Compound	Symmetry	Case	Method	Volume [Å^3/atom]
SSe2TeW2	P3m1	P3m1 site ordering, fraction of unlike pairs = 13%	r2SCAN+D3(BJ)	20.9